monoclinic SnSi4CGe4 [Cm], neutral silicon on the germanium site (SiGe) (site 2 of 4), 30-atom cell, μ_i = μ_i(pure element) / vdW-DF-cx (remark: doubtful: it includes the strain energy of another functional's geometry) / formation enthalpy 0.02 eV
trigonal ZrTa2C3 [P-3m1], neutral hydrogen at an interstitial site (H(i)), 24-atom cell, μ_i = μ_i(pure element) / DFT-PBE (remark: doubtful: it includes the strain energy of another functional's geometry) / formation enthalpy 1.64 eV
YAlO3 [R32], neutral Y interstitial, 40-atom cell, from the pure elements / DFT-PBE / formation enthalpy 3.16 eV
monoclinic SnGeSi4N8 [Pm], neutral nitrogen vacancy (VN) (site 1 of 8), 28-atom cell, μ_i = μ_i(pure element) / DFT-PBEsol / formation enthalpy 2.42 eV
monoclinic Na6Cl5Br [C2/m], neutral chlorine vacancy (VCl) (site 1 of 3), 36-atom cell, μ_i = μ_i(pure element) / DFT-PBEsol / formation enthalpy 4.46 eV
tetragonal Sr2TiRuO6 [I4/m], neutral titanium on the strontium site (TiSr), 30-atom cell, μ_i = μ_i(pure element) / SevenNet-l3i5 (machine-learned potential) / formation enthalpy 1.16 eV
Hf3As2S3 [P-62m], neutral Hf vacancy, 24-atom cell, from the pure elements / MACE-MPA-0 (machine-learned potential) / formation enthalpy 4.23 eV
monoclinic In3Al2AsSb4 [Cm], neutral antimony on the indium site (SbIn) (site 3 of 3), 30-atom cell, μ_i = μ_i(pure element) / PET-OMAD-S (machine-learned potential) / formation enthalpy 1.02 eV
hexagonal NaO [P-62m], neutral oxygen vacancy (VO) (site 1 of 2), 36-atom supercell, Na-rich conditions / RPBE (remark: doubtful: it includes the strain energy of another functional's geometry) / formation enthalpy -0.99 eV
wurtzite AlN [P63mc], neutral aluminum vacancy (VAl), 36-atom supercell, Al-rich conditions / DFT-PBEsol / formation enthalpy 9.57 eV
trigonal Mg3ICl5 [P31m], neutral copper at an interstitial site (Cu(i)), 27-atom cell, μ_i = μ_i(pure element) / PET-OMat-S+D3(BJ) (machine-learned potential) / formation enthalpy 3.34 eV
orthorhombic W2SSe3 [Pmn21], neutral sulfur on the tungsten site (SW) (next to 6 Se), 24-atom cell, μ_i = μ_i(pure element) / PBE+D3(BJ) / formation enthalpy 4.57 eV
Ga6NP2As3 [Cm], neutral Ga vacancy (site 2 of 6), 36-atom cell, from the pure elements / DFT-PBEsol (remark: doubtful: it includes the strain energy of another functional's geometry) / formation enthalpy 3.76 eV
Zr2GeSiO8 [I-4], neutral Ge-on-Zr antisite (site 2 of 2), 24-atom cell, from the pure elements / DFT-PBEsol / formation enthalpy 8.17 eV
rhombohedral YSc2GaN4 [R3m], neutral yttrium vacancy (VY), 32-atom cell, μ_i = μ_i(pure element) / DFT-PBEsol (remark: doubtful: it includes the strain energy of another functional's geometry) / formation enthalpy 8.20 eV
ScZnInO4 [R3m], neutral Zn-on-Sc antisite, 28-atom cell, from the pure elements / DFT-PBEsol / formation enthalpy 6.34 eV
orthorhombic AsSbSe3 [Pnma], neutral arsenic vacancy (VAs), 40-atom cell, μ_i = μ_i(pure element) / DFT (LDA) (remark: doubtful: it includes the strain energy of another functional's geometry) / formation enthalpy 2.40 eV
rhombohedral ZrTiN2 [R-3m], neutral native nitrogen interstitial (N(i)), 28-atom cell, μ_i = μ_i(pure element) / PET-MAD-S 1.6 (machine-learned potential) / formation enthalpy 3.83 eV
MgPtO2 [R-3m], neutral Pt-on-Mg antisite, 28-atom cell, from the pure elements / DFT-PBEsol (remark: doubtful: it includes the strain energy of another functional's geometry) / formation enthalpy 3.01 eV
ZnSb2O4 [P42/mbc], neutral O vacancy (next to 1 Sb and 2 Zn), 28-atom cell, from the pure elements / DFT (r2SCAN) / formation enthalpy 4.09 eV
HfZrN2 [P-6m2], neutral N vacancy, 36-atom cell, from the pure elements / DFT-PBEsol / formation enthalpy 3.68 eV
Ca2NF [R-3m], neutral N vacancy, 28-atom cell, from the pure elements / DFT-PBE / formation enthalpy 3.47 eV
tetragonal Y2Tl5In [I4/mmm], neutral indium vacancy (VIn), 32-atom cell, μ_i = μ_i(pure element) / DFT-PBE / formation enthalpy 0.72 eV
rhombohedral LiGaSe2 [R3m], neutral gallium on the lithium site (GaLi), 28-atom cell, μ_i = μ_i(pure element) / DFT-PBE / formation enthalpy 1.48 eV
monoclinic ZnSiO3 [Cm], neutral oxygen vacancy (VO) (site 1 of 6), 40-atom cell, μ_i = μ_i(pure element) / MACE-MPA-0 (machine-learned potential) (remark: doubtful: the cells may differ in a second way, such as a distortion that only some of them made, so their differences needn't come from the stated change) / formation enthalpy 5.95 eV
tetragonal CoNiSi4 [P4/mmm], neutral silicon vacancy (VSi), 24-atom cell, μ_i = μ_i(pure element) / DFT-PBE (remark: doubtful: it includes the strain energy of another functional's geometry) / formation enthalpy 1.96 eV
CuAu-I ordered InGaAs2, neutral gallium vacancy (VGa), 32-atom cell, μ_i = μ_i(pure element) / PET-OMat-S (machine-learned potential) / formation enthalpy 2.90 eV
SnGe3 [P3m1], neutral Ge-on-Sn antisite (site 2 of 2), 32-atom cell, Sn-rich / DFT-PBEsol / formation enthalpy -0.13 eV
rhombohedral BiSbSe2Te [R3m], neutral tellurium on the bismuth site (TeBi), 35-atom cell, μ_i = μ_i(pure element) / PBE+D3(BJ) / formation enthalpy 1.46 eV
monoclinic Pb2ZrTiO6 [Pm], neutral oxygen vacancy (VO) (next to 2 Zr), 30-atom cell, μ_i = μ_i(pure element) / RPBE (remark: doubtful: it includes the strain energy of another functional's geometry) / formation enthalpy 4.64 eV
monoclinic AgP2 [P21/c], neutral native silver interstitial (Ag(i)), 24-atom supercell, P-rich conditions / DFT-PBE / formation enthalpy 2.28 eV
MoSSe [P-6m2], neutral S vacancy, 24-atom cell, from the pure elements / PBE+D3(BJ) / formation enthalpy 3.52 eV